Computed values

Compound  System  Method  Atomic charge of La from Bader analysis [e]  Combined Bader charge of the ligands [e]  Outward shift of the La atom [Å]  Smallest bond length linking the lanthanum atom to the surface [Å]  CN of La to the surface (remaining bonds, excluding ligands)
LaCl3(10-10)  top La atom (originally bonded to 8 Cl) carrying 3 OH (the surface has 3 Cl fewer), simulation cell with a 1.96 nm² cross-section parallel to the surface  r2SCAN+rVV10  2.22  -2.14  -0.27  2.89  5